Within r²SCAN+rVV10, C₁₃H₁₄FNO₂S₂Si (P-1, no. 2) is found to have a me* at 18° from [1−10] of 25 mₑ and an electron m* at 20° relative to the a axis of 48 mₑ.
Ag1 Ba1 S6 Sn2 (C2/c, no. 15) was studied in r²SCAN+rVV10, where its DOS(EF) equals 0.32 per eV per atom.
Tm3Ni7B2 (P63/mmc) was studied in r²SCAN, where its mean Bader effective charge QB of Tm equals 1.46 e, its mean Bader effective charge QB of Ni equals -0.53 e and its mean Bader effective charge QB of B equals -0.35 e.
Al1 Cu3 Ga4 Y2 (P-4m2, no. 115) was studied in r²SCAN, where its mean imaginary dielectric constant ε₂ due to interband transitions at wavelengths of 800 to 2500 nm equals 26.
Within r²SCAN, tetragonal Mo₂B is found to have an abs(CQ) for B of 1.18 MHz and a highest nuclear quadrupole resonance frequency of boron of 0.590 MHz.
Within r²SCAN, N1 Pt1 Sr4 (C2/c, no. 15) is found to have a plasma frequency of 2.13 eV, an RMS Fermi velocity of 3.27 ×10⁵ m/s, a product of resistivity and mean free path of 38.0 ×10⁻¹⁶ Ω m², a ħω_p,min of 1.27 eV, a maximum plasma frequency of 2.86 eV and a figure of merit ρλ along the optimal transport axis of 23.7 ×10⁻¹⁶ Ω m².
C₁₃H₁₄N₃O₄P (C2, no. 5) was studied in r²SCAN+rVV10, where its shortest H–O distance equals 1.00 Å, its shortest H–N distance equals 1.01 Å, its shortest C–H distance equals 1.08 Å, its shortest C–N distance equals 1.35 Å, its C–C nearest-neighbor distance equals 1.38 Å and its shortest P–O distance equals 1.51 Å.
K2 O12 Ti1 W3 (R-3m, no. 166) was studied in r²SCAN shifted to the HSE06 gap, where its RI at 589 nm (polarization ⊥ c) equals 2.25 and its index of refraction for c-polarized light (589 nm) equals 2.35.